[DFT-HSE06] zinc-blende indium monoantimonide, Ti at an interstitial site: distance between Ti and its nearest neighbor Sb in the +2 charge state = 2.84 Å